{"formula": "reidite-type hafnium orthosilicate (001) surface", "case": "10.5 Å thick film", "xc": "RPBE", "EA [eV]": 2.65}
{"formula": "Zn3SSe2 (100) surface", "sg": "Cmc21, no. 36", "case": "11.7 Å thick film", "xc": "revPBE", "EA [eV]": 3.22}
{"formula": "WS3 (tungsten trisulphide)", "sg": "P4/ncc, no. 130", "case": "two-dimensional crystal, 2 monolayers", "xc": "r²SCAN+D3(BJ)", "EA [eV]": 4.75}
{"formula": "W2S3Se", "sg": "Pm", "case": "sheet, 2 layers", "xc": "vdW-DF", "remark": "doubtful", "EA [eV]": 4.84}
{"formula": "PbBr2 (lead dibromide)", "sg": "Cmce, no. 64", "case": "two-dimensional crystal, 2 monolayers", "xc": "r2SCAN meta-GGA", "EA [eV]": 4.12}
{"formula": "ScIn2AlN4", "case": "thin film exposing the (010) face, about 8 Å thick, orientation given in the ordered crystal's axes, with phosphorus in place of the outermost nitrogen", "xc": "GGA-PBEsol", "EA [eV]": 4.42}
{"formula": "pyrite-type zinc diselenide (110) surface", "sg": "Pa-3, no. 205", "case": "4.5 Å thick film", "xc": "GGA-PBE", "EA [eV]": 4.28}
{"formula": "beta-gallium monosulfide", "case": "two-dimensional crystal, 2 monolayers", "xc": "r²SCAN+rVV10", "EA [eV]": 3.89}